Calculations on Tb(SO4)F·H2O in P2_1/c with r2SCAN meta-GGA yield an electron effective mass of 2.30 m_e.
With r2SCAN meta-GGA, we obtain for Na2MgGeCl6 in R3 an electron effective mass of 1.10 m_e.
With r²SCAN+rVV10, we obtain for Pt(NO3)2 in P2_1/c an electron effective mass of 2.20 m_e.
With r2SCAN meta-GGA, we obtain for SrSn2F6 in C2/c an electron effective mass of 1.00 m_e.